{"compound": "ZnCaPH", "space_group": "R-3m", "system": "(11-20) face, t_film = 8.0 Å", "method": "HSE06", "computed lowest direct band-gap energy E_dir [eV]": 2.127}